| formula | space group | system | functional | result |
|---|---|---|---|---|
| (11-20)-oriented rhombohedral CdGa10O16 surface | R3m | - | r2SCAN | surface energy γ 1.43 J m⁻² |
| monoclinic Gd2W4O15 | P2_1/c | Cl_i defect | r2SCAN | binding energy of a single interstitial Cl atom -1.13 eV; V(host + one Cl atom) − V(host) 0.3 Å^3; difference in total cell magnetic moment (with minus without one interstitial Cl atom) 1 Bohr magnetons |
| (10-14)-oriented rhombohedral Bi3Sb surface | R3m | - | r²SCAN+rVV10 | surface energy γ 0.43 J m⁻² |
| hexagonal Sc4SbS3 | P6_3/mmc | - | r²SCAN+rVV10 | volume 19.2 Å³ per atom |